Compound	Space group	Theory	Result
GaYGe2	P4/mmm	DFT-PBEsol	elastic constant C33 110.2 GPa; elastic constant C44 45.11 GPa; Poisson's ratio (Hill average) 0.300; longitudinal speed of sound in a polycrystal 4.438 km/s; transverse speed of sound in a polycrystal 2.371 km/s; elastic Debye temperature 295.3 K
RhNb3	Pm-3n	SevenNet-0 (machine-learned potential)	formation energy -0.28 eV per atom